Hf4Fe3Ir (P4/mmm)
functional: r2SCAN
total magnetic moment per atom: 0.15 μB per atom

Fe6ScAlN (P4/mmm), 2 + 2 superlattice
functional: PBEsol
total magnetic moment per atom: 0.97 μB per atom

tetragonal MnPtNi6 (P4/mmm, No. 123), 1:1 superlattice
functional: r2SCAN
total magnetic moment per atom: 1.07 μB per atom

VSe2 (P-3m1)
functional: MGGAC
total magnetic moment per atom: 0.36 μB per atom

Zn2VS4 (I-4)
functional: SCAN
total magnetic moment per atom: 0.14 μB per atom

Mn2Mo2Fe (P4/m), 1 + 1 superlattice
functional: rMS-RPBEl
total magnetic moment per atom: 0.76 μB per atom

Ti4GaCuZn6 (P2/c), 2 + 2 superlattice
functional: r2SCAN
total magnetic moment per atom: 0.45 μB per atom

rhombohedral NaTbSe2 (R-3m, No. 166)
functional: HSE06
total magnetic moment per atom: 1.50 μB per atom

B2 NiMn (Pm-3m, No. 221)
functional: LDA
total magnetic moment per atom: 2.17 μB per atom

rhombohedral RuPtCoNi2Al3 (R3m, No. 160), 2:2 superlattice
functional: HISS
total magnetic moment per atom: 0.52 μB per atom

monoclinic CsGdSeS (P2/c, No. 13), 2:2 superlattice
functional: PBEsol
total magnetic moment per atom: 1.75 μB per atom

orthorhombic LaCoNi (Imma, No. 74)
functional: r2SCAN
total magnetic moment per atom: 0.32 μB per atom

tetragonal ordered Mo0.5W0.5FePt2 (P4/mmm, No. 123), 2:2 superlattice
functional: HSE06
total magnetic moment per atom: 0.91 μB per atom

TiNi2Pt2 (P2/m), 1 + 1 superlattice
functional: mBEEF
total magnetic moment per atom: 0.39 μB per atom

monoclinic Sr2Fe2Bi2N (C2/m, No. 12)
functional: PBEsol
remark: not the ground state
total magnetic moment per atom: 0.15 μB per atom

cubic MnCo2 (Fd-3m, No. 227)
functional: r2SCAN
total magnetic moment per atom: 2.46 μB per atom

orthorhombic CoSeS (Pmn21, No. 31)
functional: r2SCAN
total magnetic moment per atom: 0.33 μB per atom

orthorhombic FeNiPd3Au (Pmmm, No. 47), 1:1 superlattice
functional: GAM
total magnetic moment per atom: 0.79 μB per atom

monoclinic CrWMn2O8 (C2/m, No. 12), 2:2 superlattice
functional: r2SCAN
total magnetic moment per atom: 0.83 μB per atom

monoclinic TaTiMn4B2 (C2/m, No. 12), 2:2 superlattice
functional: r2SCAN
total magnetic moment per atom: 0.49 μB per atom

tetragonal ordered Ta0.5Nb0.5Fe2Pt (P4/mmm, No. 123), 1:1 superlattice
functional: r2SCAN+SOC
total magnetic moment per atom: 0.73 μB per atom

tetragonal MnIrPt2 (P4/mmm, No. 123)
functional: WC
remark: not the ground state
total magnetic moment per atom: 0.88 μB per atom

MoCoRhGa (P4/mmm), 2 + 2 superlattice
functional: PBEsol
total magnetic moment per atom: 0.21 μB per atom

MnCrS4 (P-6m2), 1 + 1 superlattice
functional: HSE06+D3(BJ)
total magnetic moment per atom: 0.45 μB per atom

orthorhombic NdCo2In (Pmma, No. 51)
functional: PBEsol
total magnetic moment per atom: 1.29 μB per atom

tetragonal Fe2CoPt2Ni (P4mm, No. 99)
functional: HSE06
total magnetic moment per atom: 1.66 μB per atom

trigonal MnMoIr6 (P-3m1, No. 164), 2:2 superlattice
functional: PBEsol
total magnetic moment per atom: 0.29 μB per atom

CrFeSi2 (Fm-3m)
functional: rSCAN
total magnetic moment per atom: 0.44 μB per atom

rhombohedral BaSrFeRuO6 (R-3m, No. 166), 2:2 superlattice
functional: PBEsol
total magnetic moment per atom: 0.62 μB per atom

tetragonal CoCuF4 (P-421m, No. 113), 2:2 superlattice
functional: vdW-DF-cx
remark: doubtful: the run may have ended in a false, metastable or unconverged electronic or spin state
total magnetic moment per atom: 0.53 μB per atom

CoRhPt4 (Cmmm), 1 + 1 superlattice
functional: MS-B86bl
total magnetic moment per atom: 0.57 μB per atom

cubic Co3Al (Fm-3m, No. 225)
functional: MS-PBEl
total magnetic moment per atom: 1.15 μB per atom